{"compound": "trigonal Si3N4 (10-10) covered by rhombohedral NaScO2 (0001)", "method": "r2SCAN+rVV10", "work of interfacial separation [J/m²]": 2.33, "smallest cross-interface atomic separation [angstrom]": 1.63, "interfacial dipole shift [eV]": -4.47}
{"compound": "orthorhombic PtSi (100) covered by cubic PrMg2 (111)", "method": "r2SCAN+rVV10", "work of interfacial separation [J/m²]": 3.19, "smallest cross-interface atomic separation [angstrom]": 2.63, "ΔΦ (PrMg2 relative to PtSi) [eV]": -1.87}
{"compound": "rhombohedral Sb2Te3 (0001) covered by orthorhombic ThS2 (001)", "method": "r2SCAN+rVV10", "work of interfacial separation [J/m²]": 0.498, "smallest cross-interface atomic separation [angstrom]": 3.32, "interfacial dipole shift [eV]": 0.350}
{"compound": "P-4m2 HgCdTe2(112) [zincblende (110)] on Fm-3m CeO2(110), fit 2", "method": "r2SCAN+rVV10", "work of interfacial separation [J/m²]": 0.501, "smallest cross-interface atomic separation [angstrom]": 2.21, "interfacial dipole shift [eV]": 1.67}
{"compound": "orthorhombic PbO (100)/trigonal SrMg2Sb2 (0001) heterostructure", "method": "r2SCAN+rVV10 with HSE06 band edges", "VBO (PbO relative to SrMg2Sb2) [eV]": -1.67, "CBO (PbO relative to SrMg2Sb2) [eV]": -0.0654}
{"compound": "R-3m Bi2Te2Se(0001) on P63mc CdSe(0001)A", "method": "r2SCAN+rVV10", "work of interfacial separation [J/m²]": 0.177, "smallest cross-interface atomic separation [angstrom]": 2.75, "interfacial dipole shift [eV]": -0.0368}
{"compound": "P63/mmc MoS2(0001) on Fm-3m CaF2(111)", "method": "r2SCAN+rVV10 with HSE06 band edges", "VBO (MoS2 relative to CaF2) [eV]": 3.85, "CBO (MoS2 relative to CaF2) [eV]": -4.20}
{"compound": "orthorhombic CaTiO3 (001) covered by monoclinic La2Si2O7 (011)", "method": "r2SCAN+rVV10", "work of interfacial separation [J/m²]": 0.999, "smallest cross-interface atomic separation [angstrom]": 2.05, "interfacial dipole shift [eV]": -2.14}
{"compound": "Na0.5Ag0.5NbO3/YScO3 on SrTiO3(001)", "method": "a dielectric-dependent hybrid+SOC", "VBO (Na0.5Ag0.5NbO3 relative to YScO3) [eV]": 0.744, "computed band gap E_g of Na0.5Ag0.5NbO3 [eV]": 2.49, "computed band gap E_g of YScO3 [eV]": 6.84}
{"compound": "Cmcm YSi(001) on P-4m2 AlInP2(112) [zincblende (110)]", "method": "r2SCAN+rVV10 with HSE06 band edges", "remark": "this method failed a lab check: a barrier's change between two metals on one substrate", "n-type barrier height [eV]": 1.30, "p-type barrier height [eV]": 0.886}
{"compound": "TiSi2 (010) (Cmcm)/cubic LiF (100) interface", "method": "r2SCAN+rVV10 with HSE06 band edges", "remark": "this method failed a lab check: a barrier's change between two metals on one substrate", "n-type barrier height [eV]": 4.40, "p-type barrier height [eV]": 7.45}
{"compound": "P63/mmc Ti3SiC2(0001) on Pnma Ca2Si(001)", "method": "r2SCAN+rVV10 with HSE06 band edges", "remark": "this method failed a lab check: a barrier's change between two metals on one substrate", "n-type barrier height [eV]": 0.392, "p-type barrier height [eV]": 0.284}
{"compound": "Pnma Ni2Si(001) on Pnma BaCl2(100)", "method": "r2SCAN+rVV10 with HSE06 band edges", "remark": "this method failed a lab check: a barrier's change between two metals on one substrate", "n-type barrier height [eV]": 2.33, "p-type barrier height [eV]": 3.92}
{"compound": "Fddd TiSi2(001) on Pnma SnSe(100)", "method": "r2SCAN+rVV10 with HSE06 band edges", "remark": "this method failed a lab check: a barrier's change between two metals on one substrate", "n-type barrier height [eV]": 0.0717, "p-type barrier height [eV]": 0.911}
{"compound": "Al4CaZn2", "space_group": "Cmmm", "method": "DFT-r2SCAN", "volume [Å3/atom]": 18}
{"compound": "tetragonal CuGaSe2 (110)/cubic GaP (110) heterostructure", "method": "r2SCAN+rVV10 with HSE06 band edges", "VBO (CuGaSe2 relative to GaP) [eV]": 0.156, "CBO (CuGaSe2 relative to GaP) [eV]": -0.693}
{"compound": "cubic AlAs (100) covered by tetragonal Ba2ZrS4 (001)", "method": "r2SCAN+rVV10", "work of interfacial separation [J/m²]": 0.793, "smallest cross-interface atomic separation [angstrom]": 2.27, "interfacial dipole shift [eV]": -2.36}
{"compound": "Al0.625Ga0.375As0.5625P0.4375/AlAs, (001) orientation, at the in-plane lattice constant of GaAs", "method": "HSE06+SOC", "CBO (AlAs relative to Al0.625Ga0.375As0.5625P0.4375) [eV]": 0.0169, "VBO (Al0.625Ga0.375As0.5625P0.4375 relative to AlAs) [eV]": 0.0763, "computed band gap E_g of Al0.625Ga0.375As0.5625P0.4375 [eV]": 1.88, "computed band gap E_g of AlAs [eV]": 1.97}
{"compound": "orthorhombic BiInO3 (100) covered by hexagonal Hf (10-11), lattice match 2", "method": "r2SCAN+rVV10", "smallest cross-interface atomic separation [angstrom]": 1.93, "interfacial dipole shift [eV]": -0.441}
{"compound": "tetragonal TiAl (001) covered by cubic Pt (100), lattice match 4", "method": "r2SCAN+rVV10", "work of interfacial separation [J/m²]": 6.39, "smallest cross-interface atomic separation [angstrom]": 2.41, "ΔΦ (Pt relative to TiAl) [eV]": 1.12}
{"compound": "PbZr0.5Sn0.5O3/LaSc0.5In0.5O3 on KTaO3(001)", "method": "a dielectric-dependent hybrid+SOC", "remark": "this method failed a lab check: barrier for electrons", "CBO (LaSc0.5In0.5O3 relative to PbZr0.5Sn0.5O3) [eV]": 2.92}
{"compound": "P63/mmc Nb2AlC(0001) on Fm-3m Cu(110), fit 3", "method": "r2SCAN+rVV10", "work of interfacial separation [J/m²]": 4.00, "smallest cross-interface atomic separation [angstrom]": 2.45, "ΔΦ (Nb2AlC relative to Cu) [eV]": 0.339}
{"compound": "orthorhombic CaSnO3 (010)/tetragonal ZrO2 (001) heterostructure", "method": "r2SCAN+rVV10 with HSE06 band edges", "VBO (CaSnO3 relative to ZrO2) [eV]": 0.233, "CBO (CaSnO3 relative to ZrO2) [eV]": -1.25}
{"compound": "Pm-3m Sr3BiN(110) on Imma Zn2SnO4(100) [spinel (110)]", "method": "r2SCAN+rVV10 with HSE06 band edges", "VBO (Sr3BiN relative to Zn2SnO4) [eV]": 2.98, "CBO (Sr3BiN relative to Zn2SnO4) [eV]": 0.888}